DFT results

r2SCAN run on wolframite-type ScTaO4 [P2/c, monoclinic], ε_[100] = +1%, uniaxial finished: strain energy per atom = 0.615 meV/atom, applied uniaxial stress (σ > 0 for tension) = 1.712 GPa
MACE-MPA-0 (machine-learned potential) run on cubic Fe2 In1 Nb1 [Fm-3m, cubic], biaxially strained by +1% in the (110) plane finished: strain energy per atom = 2.706 meV/atom, mean in-plane stress σ∥ (positive = tensile) = 2.835 GPa
PET-OMat-S (machine-learned potential) run on tetragonal Mn3 Pt2 [P4/mmm, tetragonal], ε_[100] = +1%, uniaxial (remark: not the ground state) finished: strain energy per atom = 0.501 meV/atom, applied uniaxial stress (σ > 0 for tension) = 1.114 GPa
PBEsol run on trigonal Al8 As3 P4 Sb1 [P3m1, trigonal], ε_[11-20] = -1.5%, uniaxial finished: strain energy per atom = 1.757 meV/atom, applied uniaxial stress (σ > 0 for tension) = -1.692 GPa
MACE-MPA-0 (machine-learned potential) run on rocksalt ZrN [Fm-3m, cubic], +2.25% [001]/[110] shear strain finished: strain energy per atom = 1.982 meV/atom, σ_shear = 2.314 GPa
PBEsol run on rhombohedral Ga2 O3 [R3m, rhombohedral], biaxially strained by -1% in the (0001) plane finished: strain energy per atom = 3.314 meV/atom, mean in-plane stress σ∥ (positive = tensile) = -5.005 GPa
HISS run on tetragonal C1 Ge13 [I-4m2, tetragonal], biaxially strained by -2% in the (001) plane finished: strain energy per atom = 9.310 meV/atom, mean in-plane stress σ∥ (positive = tensile) = -3.721 GPa
SevenNet-l3i5 (machine-learned potential) run on δ-AuSn [P6_3/mmc, hexagonal], ε_[1-100] = +3%, uniaxial finished: strain energy per atom = 2.543 meV/atom, applied uniaxial stress (σ > 0 for tension) = 1.140 GPa
PBEsol run on orthorhombic Ba2 Ga4 In1 Mg1 Zn2 [C222, orthorhombic], -1.5% equibiaxial strain in (001), other strain components zero finished: strain energy per atom = 4.083 meV/atom, mean in-plane stress σ∥ (positive = tensile) = -1.976 GPa
PBEsol run on rhombohedral Cu3 S3 Se1 V1 [R3m, rhombohedral], ε_[11-20] = -0.75%, uniaxial finished: strain energy per atom = 0.208 meV/atom, applied uniaxial stress (σ > 0 for tension) = -0.459 GPa
TM run on tetragonal Au1 La2 Li1 O2 Se2 [P-4m2, tetragonal], biaxially strained by +0.8% in the (001) plane finished: strain energy per atom = 0.878 meV/atom, mean in-plane stress σ∥ (positive = tensile) = 1.024 GPa
LDA run on monoclinic Cl4 Cs1 K2 Tl1 [P2/m, monoclinic], biaxially strained by +2.4% in the (001) plane finished: strain energy per atom = 2.097 meV/atom, mean in-plane stress σ∥ (positive = tensile) = 0.477 GPa
SevenNet-0 (machine-learned potential) run on triclinic In4 S2 Se1 Te3 [P1, triclinic], biaxially strained by +2% in the (010) plane finished: strain energy per atom = 1.836 meV/atom, mean in-plane stress σ∥ (positive = tensile) = 0.457 GPa
PBEsol run on MgCu2SiSe4 [Pmn21], +2.25% shear strain between [010] and [100] finished: strain energy per atom = 0.737 meV/atom, σ_shear = 0.486 GPa
SevenNet-l3i5 (machine-learned potential) run on monoclinic As1 Cu3 Se2 Te2 [C2, monoclinic], ε_[001] = +3%, uniaxial finished: strain energy per atom = 1.807 meV/atom, applied uniaxial stress (σ > 0 for tension) = 0.829 GPa
MACE-MPA-0+D3(BJ) (machine-learned potential) run on BaCO3 [R3m], -1% biaxial strain in the (0001) plane finished: strain energy per atom = 1.066 meV/atom, mean in-plane stress σ∥ (positive = tensile) = -1.107 GPa
rigid-ion Morse (force field) run on tetragonal Mg2 O3 Zn1 [P4/nmm, tetragonal], ε_[100] = +3%, uniaxial finished: strain energy per atom = 6.498 meV/atom, applied uniaxial stress (σ > 0 for tension) = 7.239 GPa
PET-MAD-S 1.6 (machine-learned potential) run on monoclinic Mo1 Nb3 W4 [Cm, monoclinic], biaxially strained by +1.5% in the (001) plane finished: strain energy per atom = 7.090 meV/atom, mean in-plane stress σ∥ (positive = tensile) = 4.456 GPa
LAK run on NiAs-type MgSe, biaxially strained by +2% in the (0001) plane finished: strain energy per atom = 7.777 meV/atom, mean in-plane stress σ∥ (positive = tensile) = 2.936 GPa
r2SCAN run on rhombohedral Ge1 Si4 Sn3 [R3m, rhombohedral], +2% equibiaxial strain in (0001), other strain components zero (remark: doubtful) finished: strain energy per atom = 8.680 meV/atom
PET-MAD-S 1.6 (machine-learned potential) run on cubic Cu3 Li1 Te4 Ti1 [P-43m, cubic], biaxially strained by +3% in the (111) plane finished: strain energy per atom = 8.304 meV/atom, mean in-plane stress σ∥ (positive = tensile) = 1.807 GPa
OFR2 run on LaCO3F [P-62m], +3.6% shear strain between [0001] and [11-20] finished: strain energy per atom = 1.853 meV/atom, σ_shear = 1.374 GPa
SevenNet-l3i5 (machine-learned potential) run on BaIrSiO6 [P312], +1% uniaxial strain along [11-20] finished: strain energy per atom = 0.555 meV/atom, applied uniaxial stress (σ > 0 for tension) = 1.267 GPa
PBEsol run on orthorhombic Bi2 Ge1 O5 [Cmc2_1, orthorhombic], biaxially strained by +1% in the (001) plane finished: strain energy per atom = 1.626 meV/atom, mean in-plane stress σ∥ (positive = tensile) = 1.774 GPa